* clean (10-10) surface of AlN, surface N atom (bonded to 3 Al, and to C of the adsorbate; 0.2 Å above the adsorbate-free surface's top heavy atom) beside intact adsorbed hexafluoroacetylacetone (enol), adsorbate coverage of 1.08 per nm²: r2SCAN+rVV10 (remark: at best metastable, as a reacted form is lower) smallest bonded N–Al distance 1.94 Å, length of the longest nitrogen–aluminum bond 2.01 Å, N–C(ads) bond length 1.50 Å